Relaxed structures from a DFT study of Sb on Si's site next to interstitial F in SiGe (F-43m); an ordered alloy

They can include metastable forms, forms that only their symmetry keeps from distorting, and reference structures, such as a clean host or a free molecule. Many lattices were held, and may come from another functional. Learned potentials proposed many of the starting structures, and made any amorphous part.

A supercell with the defect (1 F, 108 Ge, 1 Sb and 107 Si atoms), relaxed in r2SCAN:
217
Lattice="-0.0001 0 -16.6403 16.6402 0 0.0001 0 -16.6402 0" pbc="T T T"
Ge 5.55 -16.637 -16.637
Ge 2.778 -13.876 -16.623
Ge 13.867 -13.869 -16.637
Ge 11.096 -11.096 -16.638
Ge 8.348 -8.333 -16.602
Ge 13.865 -8.322 -16.634
Ge 5.544 -5.557 -16.631
Ge 11.097 -5.547 -16.637
Ge 16.614 -5.53 -16.625
Ge 2.771 -2.756 -16.618
Ge 8.322 -2.775 -16.637
Ge -0.001 0.001 -16.636
Ge 2.754 -8.31 -16.519
Si 12.477 -15.252 -15.253
Si 6.933 -15.245 -15.255
Si 4.175 -12.455 -15.279
Si 9.701 -12.478 -15.255
Si 15.256 -12.481 -15.253
Si 6.903 -9.727 -15.28
Si 12.48 -9.708 -15.25
Si 6.934 -4.162 -15.252
Si 12.48 -4.157 -15.252
Si 9.706 -1.383 -15.253
Si 15.251 -1.385 -15.252
Si 1.387 -15.259 -15.247
Si 1.366 -9.722 -15.204
Si 4.168 -6.922 -15.204
Si 9.724 -6.932 -15.237
Si 15.244 -6.93 -15.244
Si 1.381 -4.157 -15.247
Si 4.164 -1.376 -15.242
Ge 8.319 -16.636 -13.87
Ge 13.865 -16.638 -13.866
Ge 0.001 -13.87 -13.864
Ge 5.541 -13.854 -13.88
Ge 11.09 -13.865 -13.869
Ge 2.777 -11.11 -13.858
Ge 8.31 -11.088 -13.878
Ge 13.867 -11.097 -13.865
Ge 5.563 -8.327 -13.858
Ge 11.1 -8.323 -13.858
Ge 8.323 -5.547 -13.864
Ge 13.864 -5.546 -13.863
Ge -0.001 -2.77 -13.863
Ge 5.55 -2.772 -13.864
Ge 11.093 -2.769 -13.867
Ge 2.774 0.001 -13.86
Ge 16.622 -8.321 -13.848
Ge 2.772 -5.532 -13.85
Si 9.706 -15.252 -12.482
Si 15.251 -15.254 -12.48
Si 4.161 -15.242 -12.492
Si 1.387 -12.487 -12.475
Si 6.933 -12.479 -12.488
Si 12.477 -12.481 -12.482
Si 4.161 -9.709 -12.481
Si 9.701 -9.709 -12.487
Si 15.242 -9.709 -12.47
Si 1.384 -6.932 -12.477
Si 6.941 -6.935 -12.476
Si 12.483 -6.933 -12.479
Si 4.16 -4.15 -12.472
Si 9.709 -4.157 -12.482
Si 15.252 -4.158 -12.481
Si 1.385 -1.385 -12.478
Si 6.935 -1.382 -12.483
Si 12.48 -1.385 -12.481
Ge 5.548 -16.626 -11.108
Ge 11.094 -16.637 -11.096
Ge 2.774 -13.874 -11.094
Ge 8.319 -13.864 -11.098
Ge 13.865 -13.867 -11.096
Ge -0.001 -11.098 -11.094
Ge 5.55 -11.096 -11.096
Ge 11.089 -11.093 -11.098
Ge 2.773 -8.324 -11.096
Ge 8.326 -8.32 -11.093
Ge 13.861 -8.322 -11.091
Ge 5.55 -5.546 -11.096
Ge 11.102 -5.544 -11.1
Ge 16.637 -5.545 -11.093
Ge 2.774 -2.769 -11.091
Ge 8.323 -2.77 -11.097
Ge 13.869 -2.771 -11.093
Ge 16.638 -0.001 -11.092
Si 1.385 -15.256 -9.708
Si 6.935 -15.251 -9.712
Si 12.48 -15.253 -9.708
Si 4.164 -12.492 -9.718
Si 9.706 -12.48 -9.711
Si 15.252 -12.482 -9.709
Si 1.386 -9.709 -9.71
Si 6.938 -9.71 -9.71
Si 12.474 -9.709 -9.712
Si 4.161 -6.934 -9.714
Si 9.726 -6.936 -9.722
Si 15.245 -6.932 -9.714
Si 1.385 -4.158 -9.708
Si 6.936 -4.156 -9.715
Si 12.483 -4.158 -9.708
Si 4.159 -1.364 -9.73
Si 9.708 -1.385 -9.709
Si 15.254 -1.387 -9.706
Ge 8.351 -5.539 -8.35
Ge 5.554 -2.737 -8.356
Ge 8.322 -16.637 -8.324
Ge -0.001 -13.87 -8.324
Ge 5.55 -13.87 -8.321
Ge 11.093 -13.866 -8.324
Ge 2.771 -11.116 -8.338
Ge 8.322 -11.097 -8.319
Ge 13.86 -11.095 -8.328
Ge 5.549 -8.32 -8.328
Ge 11.099 -8.321 -8.323
Ge 16.623 -8.325 -8.335
Ge 2.776 -5.549 -8.327
Ge 13.869 -5.547 -8.319
Ge 0 -2.776 -8.317
Ge 11.097 -2.771 -8.322
Ge 2.773 -0.003 -8.325
Ge 13.869 0 -8.322
Si 4.174 -9.741 -6.968
Si 1.362 -6.928 -6.962
Si 6.979 -6.938 -6.979
Si 4.15 -4.106 -6.987
Si 4.16 -15.262 -6.943
Si 9.709 -15.252 -6.937
Si 15.252 -15.253 -6.936
Si 1.381 -12.487 -6.937
Si 6.934 -12.482 -6.932
Si 12.48 -12.482 -6.937
Si 9.717 -9.709 -6.943
Si 15.241 -9.712 -6.943
Si 12.483 -6.935 -6.934
Si 9.715 -4.157 -6.936
Si 15.255 -4.162 -6.931
Si 1.385 -1.385 -6.936
Si 6.936 -1.378 -6.938
Si 12.483 -1.386 -6.935
Ge 2.666 -8.442 -5.651
Ge 5.682 -5.396 -5.697
Ge 2.772 -13.884 -5.562
Ge 16.614 -11.108 -5.563
Ge 8.343 -8.317 -5.557
Ge 8.351 -2.743 -5.555
Ge 5.55 -16.638 -5.548
Ge 11.102 -16.634 -5.549
Ge 8.324 -13.87 -5.546
Ge 13.864 -13.871 -5.548
Ge 5.544 -11.103 -5.536
Ge 11.097 -11.096 -5.547
Ge 13.867 -8.324 -5.547
Ge 16.635 -5.554 -5.539
Ge 11.099 -5.545 -5.548
Ge 2.776 -2.766 -5.545
Ge 13.869 -2.775 -5.546
Ge 16.637 -0.001 -5.548
Si 1.384 -15.257 -4.161
Si 6.941 -15.258 -4.158
Si 12.483 -15.255 -4.161
Si 4.168 -12.529 -4.171
Si 9.724 -12.496 -4.161
Si 15.244 -12.49 -4.163
Si 7.006 -9.75 -4.182
Si 12.482 -9.71 -4.16
Sb 4.223 -6.908 -4.185
Si 9.719 -6.932 -4.161
Si 15.249 -6.943 -4.15
Si 12.483 -4.16 -4.159
Si 1.362 -4.132 -4.166
Si 6.979 -4.114 -4.156
Si 4.161 -1.379 -4.16
Si 9.726 -1.372 -4.158
Si 15.245 -1.379 -4.161
Si 1.354 -9.78 -4.139
Ge 2.773 -16.638 -2.769
Ge 5.564 -13.876 -2.766
Ge 11.1 -13.876 -2.771
Ge 16.622 -13.885 -2.773
Ge 2.755 -11.215 -2.783
Ge 8.348 -11.132 -2.761
Ge 13.866 -11.099 -2.772
Ge 11.098 -8.322 -2.771
Ge 16.632 -8.328 -2.765
Ge 8.343 -5.536 -2.777
Ge 13.867 -5.546 -2.769
Ge 5.55 -2.766 -2.773
Ge 11.099 -2.771 -2.772
Ge 16.623 -2.758 -2.768
Ge 8.326 -0.001 -2.773
Ge 13.861 -0.002 -2.772
Ge 5.75 -8.43 -2.664
Ge 2.666 -5.442 -2.651
F 2.953 -8.491 -2.602
Si 3.979 -9.578 -1.515
Si 4.161 -15.253 -1.384
Si 15.243 -15.264 -1.385
Si 9.701 -15.247 -1.384
Si 1.366 -12.53 -1.372
Si 6.903 -12.453 -1.366
Si 12.48 -12.484 -1.385
Si 9.712 -9.709 -1.385
Si 15.246 -9.711 -1.382
Si 12.482 -6.934 -1.384
Si 9.717 -4.151 -1.384
Si 4.174 -4.126 -1.352
Si 15.241 -4.15 -1.381
Si 1.386 -1.384 -1.384
Si 6.938 -1.384 -1.384
Si 12.474 -1.381 -1.385
Si 1.354 -6.955 -1.313
Si 7.006 -6.912 -1.343
Ge 5.455 -11.012 -0.081
Ge 11.089 -16.636 -0.001
Ge 8.31 -13.855 -0.006
Ge 0.005 -11.095 0.002
Ge 13.86 -2.765 0.002
